| compound | symmetry | system | theory | remark | substitution energy E_sub [eV] |
|---|---|---|---|---|---|
| Mn3Fe3PtNi | P4mm | substitutional vanadium impurity at the Mn site (next to 4 Fe, 4 Mn and 4 Ni), site fraction 1/12 | DFT (r2SCAN) | doubtful: the cells may be in different spin or electronic states, so their differences needn't come from the stated change | -2.2 |
| Ga3Al2P3Sb2 | R3m | substitutional S impurity at the Sb site (next to 4 Ga), site fraction 1/8 | DFT (r2SCAN) | - | -0.3 |
| Co3Si | P63/mmc | Ru substituting for Si, 1 in 6 | DFT (r2SCAN) | - | 2.0 |
| BaIrGa2 | P63/mmc | Pb substituting for Ga, 1 in 16 | optB86b-vdW | doubtful: it includes the strain energy of another functional's geometry | 0.7 |
| ZrNbSe2Te2 | P2/m | substitutional Bi impurity at the Te site, site fraction 1/8 | r2SCAN+D3(BJ) | - | 1.4 |
| G-phase MnAl12 | - | substitutional Pb impurity at the Al site, site fraction 1/24 | hybrid DFT (HSE06) | doubtful: it includes the strain energy of another functional's geometry | 1.6 |
| FeRh4 | I4/mmm | substitutional Os impurity at the Fe site, site fraction 1/5 | PET-OMat-S (machine-learned potential) | not the ground state | 0.2 |
| LiAlSi2O6 | C222 | S substituting for O (3-fold site), 1 in 18 | SevenNet-l3i5 (machine-learned potential) | - | 4.1 |